formula & system & functional & remark & ¹⁷O quadrupole coupling constant (C_Q) [MHz] \\
\hline
amorphous InGaZnO4 & O atom (bonded to 1 In, 1 Ga and 2 Zn; 2.54 Å from the defect) at interstitial H (charge -1; as H on metal; nearest metals Ga at 1.8 Å, In at 1.9 Å, Ga at 2.7 Å, Zn at 3.0 Å and In at 3.1 Å) & HSE06 on r²SCAN geometries & such values missed their lab check; a learned potential made the glass; usually not the lowest form at this charge & -2.54 \\